Compound; Method; Remark; Log10 of the forward rate constant in s⁻¹ (200 °C); Log10 of the forward rate constant in s⁻¹ (300 °C); Log10 of the forward rate constant in s⁻¹ (400 °C); Log10 of the backward rate constant in s⁻¹ (300 °C, per site at unit coverages); Log10 of the reaction probability per collision from the gas (300 °C)
the reaction (CH3)3CNH2* → CH3C(CH2)(CH3)NH2* + H* on Mo(110); harmonic transition-state theory on rev-vdW-DF2; this method missed its lab check on barriers; 6.9; 7.8; 8.5; 2.7; 0.0